Computed values

- orthorhombic Ga₈Pd₃Tm₃ (Immm, no. 71), (110) surface: r2SCAN WF 3.67 eV
- hexagonal BeGeO₃ (P6₃cm, no. 185): r2SCAN modulus of rigidity 124 GPa, Young's modulus (Y) 306 GPa
- orthorhombic RhYGeO₅ (Pbam, no. 55): r2SCAN bulk modulus K 182 GPa
- Sc8Hf6N9 (R-3m): r2SCAN bulk modulus K 163 GPa